First-principles data

At the DFT (r2SCAN) level, the Mn-doped (10-11)[1-210] symmetric tilt GB in hcp Ru (one solute atom per 0.66 nm²) (remark: not checked against measurements) shows a free-surface segregation energy from a substitutional site in bulk Ru (negative if bound) (solute at its most stable site on either fracture surface) of -0.77 eV.